First-principles data

| compound | symmetry | system | method | remark | result |
|---|---|---|---|---|---|
| gallium monophosphide | F-43m | P PKA, bonded to 4 Ga, 144-atom cell at 0 K, kicked along [0.75 0.4 1], 54° from pointing at a bonded neighbour, on a line that passes 1.3 Å from the P atom 3.6 Å ahead, one trajectory after a recoil of 14.3 eV | r2SCAN | not checked against measurements | stored energy of the relaxed damage 3.68 eV |
| trisilicon tetranitride | - | N PKA, β-Si3N4 structure, on a threefold axis, bonded to 3 Si, 182-atom cell at 0 K, kicked along [-0.96 1 -0.04 0.97], 15° from pointing at a bonded neighbour, on a line that passes 0.5 Å from the Si atom 1.7 Å ahead, one trajectory after a recoil of 42.8 eV | HSE06 on r2SCAN geometries | not checked against measurements | stored energy of the relaxed damage 9.03 eV |
| boron nitride | F-43m | N PKA, bonded to 4 B, 184-atom cell at 0 K, kicked along [0.75 0.4 1], 54° from pointing at a bonded neighbour, on a line that passes 0.9 Å from the N atom 2.4 Å ahead, one trajectory after a recoil of 32.6 eV | PBEsol on r2SCAN geometries | not checked against measurements | stored energy of the relaxed damage 13.97 eV |
| gallium(III) antimonide | F-43m | Ga PKA, bonded to 4 Sb, 144-atom cell at 0 K, kicked about 3° off [110], 38° from pointing at a bonded neighbour, on a line that passes 0.2 Å from the Ga atom 4.3 Å ahead, one trajectory after a recoil of 8.29 eV | RPBE on r2SCAN geometries | not checked against measurements | stored energy of the relaxed damage 3.13 eV |
| aluminium trifluoride | - | F PKA, α-AlF3 structure, bonded to 2 Al, 176-atom cell at 0 K, kicked about 3° off [-1010], 78° from pointing at a bonded neighbour, on a line that passes 0.2 Å from the F atom 3.4 Å ahead, one trajectory after a recoil of 20.6 eV | r2SCAN | not checked against measurements | stored energy of the relaxed damage 5.49 eV |
| Si2N2O | - | recoiling Si atom, sinoite structure, axes c < b < a, bonded to 3 N and 1 O, 200-atom cell at 0 K, kicked along [-0.32 1 -0.84], 36° from pointing at a bonded neighbour, on a line that passes 1.0 Å from the O atom 3.6 Å ahead, one trajectory after a recoil of 61.6 eV | HSE06 on r2SCAN geometries | not checked against measurements | stored energy of the relaxed damage 6.48 eV |
| aluminium arsenide | F-43m | Al PKA, bonded to 4 As, 144-atom cell at 0 K, kicked about 3° off [-1-1-1], 68° from pointing at a bonded neighbour, on a line that passes 2.1 Å from the As atom 4.2 Å ahead, one trajectory after a recoil of 9.09 eV | RPBE on r2SCAN geometries | not checked against measurements | stored energy of the relaxed damage 4.70 eV |
| AlN | P63mc | recoiling Al atom, wurtzite structure, bonded to 4 N, 192-atom cell at 0 K, kicked about 3° off [000-1], 69° from pointing at a bonded neighbour, on a line that passes 0.2 Å from the N atom 3.1 Å ahead, one trajectory after a recoil of 106 eV | RPBE on r2SCAN geometries | not checked against measurements | stored energy of the relaxed damage 11.70 eV |
| tungsten(IV) selenide | - | Se PKA, 2H polytype, bonded to 3 W, 150-atom cell at 0 K, at r2SCAN+rVV10's lattice, kicked about 3° off [000-1], 128° from pointing at a bonded neighbour, on a line that passes 0.2 Å from the W atom 4.9 Å ahead, one trajectory after a recoil of 46.9 eV | PBEsol on r2SCAN geometries | not checked against measurements; run without spin, though a magnetic state lies lower | stored energy of the relaxed damage 7.92 eV |
| diantimony tritelluride | - | Sb PKA, tetradymite structure, bonded to 6 Te, 140-atom cell at 0 K, at r2SCAN+rVV10's lattice, kicked about 3° off [11-20], 43° from pointing at a bonded neighbour, on a line that passes 0.2 Å from the Sb atom 4.3 Å ahead | r2SCAN molecular dynamics | not checked against measurements | stored energy of the relaxed damage for a recoil energy of 7.57 eV 2.30 eV; stored energy of the relaxed damage for a recoil energy of 8.29 eV 2.30 eV |